{"formula": "wurtzite AlN", "sg": "P63mc", "case": "Pd on Al's site, net spin 1 μB at charge +2 and 2 μB at charge +1", "xc": "HISS", "remark": "such values missed their lab check", "relaxation energy (charge +2, from the geometry of charge +1) [eV]": 0.61, "Huang Rhys factor (charge +2, from the geometry of charge +1)": 8.6, "effective phonon energy (charge +2, along the +2/+1 configuration coordinate) [meV]": 60, "relaxation energy (charge +1, from the geometry of charge +2) [eV]": 0.69, "Huang Rhys factor (charge +1, from the geometry of charge +2)": 9.5, "effective phonon energy (charge +1, along the +2/+1 configuration coordinate) [meV]": 63}
{"formula": "zinc-blende GaP", "sg": "F-43m", "case": "Te on P's site next to a vacancy of Ga, charge +1, spin 3/2, about C3v symmetry, nucleus: P with 4 Ga at 2.36 to 2.37 Å, 3.79 Å from the atom with the most spin, mean of 3 alike", "xc": "PBEsol on HSE06 geometries", "remark": "the ground state is unsure; not a gapped ground state in this method", "net spin on the atom (in its Voronoi cell) [electrons]": 0.050}
{"formula": "MoO2F2 adsorbed on Mo(110) with an Al precoverage of 14.3 nm⁻²", "case": "supercell area of 1.12 nm²", "xc": "r2SCAN+rVV10//rev-vdW-DF2", "remark": "the same calculation in rev-vdW-DF2 missed its lab check on clean surfaces; an adsorbed state may be short-lived; it may split as it lands", "adsorption energy (negative if bound) [eV]": -4.06, "change in adsorption energy from the clean surface (positive if weaker) [eV]": 0.48}
{"formula": "H2O2-mediated Ge–O bond scission in the GeO2 model cluster Ge(OGeH3)2(OH)-OGeH3 in water without cleavage of the etchant's O–O bond", "case": "3 extra explicit H2O, [etchant] = 1 M, associative pathway", "xc": "ωB97M-V/SMD//B3LYP-D4", "remark": "this method missed its lab check", "electronic energy of the reactant complex relative to the separated reactants [kJ/mol]": -52.5, "electronic energy of the first transition state relative to the separated reactants (Ge-O forms and 2 H transfers) [kJ/mol]": -0.5, "electronic energy of the first intermediate relative to the separated reactants (adduct) [kJ/mol]": -3.6, "electronic energy of the second transition state relative to the separated reactants (H transfer) [kJ/mol]": 0.2, "electronic energy of the second intermediate relative to the separated reactants (adduct) [kJ/mol]": -26.7, "electronic energy of the third transition state relative to the separated reactants (Ge-O breaks) [kJ/mol]": -16.6}
{"formula": "amorphous Ga-Zn oxide (Ga:Zn = 1:1)", "case": "O atom (bonded to 2 Ga and 1 Zn; 3.62 Å from the defect) at an O vacancy (charge +2; the missing O was bonded to 2 Ga and 2 Zn; nearest metals Ga at 1.8 Å, Ga at 2.0 Å, Zn at 2.1 Å, Zn at 2.6 Å and Zn at 3.4 Å)", "xc": "LAK on r2SCAN geometries", "remark": "such values missed their lab check; a learned potential made the glass", "quadrupole coupling C_Q of ¹⁷O [MHz]": 5.16}
{"formula": "polar orthorhombic (Pca21) HfO2 with Gd on 12.5% of the cation sites and compensating vacancies on 3.12% of the O sites", "case": "(111) film at 0% biaxial strain, one quasi-random Hf28Gd4O62 cell", "xc": "r2SCAN+rVV10", "density [g/cm³]": 10.065, "effective polar phonon frequency [cm-1]": 288}
{"formula": "interstitial Ni atom in sp²-bonded a-BN", "case": "averaged over the lowest-energy site in each cell", "xc": "PBEsol on r2SCAN geometries", "remark": "not checked against measurements; the glass is a bond-switching model", "transition level above valence band (+1/0) [eV]": 0.48}
{"formula": "GaN", "case": "nearest-neighbor V_Ga–In_Ga pair, charge 0, spin 3/2, about Cs symmetry, nucleus: Ga with 4 N at 1.92 to 1.94 Å, 1.94 Å from the atom with the most spin, mean of 2 alike", "xc": "PBEsol on HSE06 geometries", "quadrupole coupling eQVzz/h of ⁶⁹Ga [MHz]": 11.2, "net spin on the atom (in its Voronoi cell) [electrons]": -0.001}